monoclinic cesium rubidium indium fluoride Cs2RbInF4 (P2/m) was studied in vdW-DF2, where its volume per atom equals 26.0 Å³ per atom.

tetragonal silver copper vanadium selenide AgCu2VSe4 (P-42m) was studied in mBJ, where its calculated minimum direct energy gap equals 1.302 eV.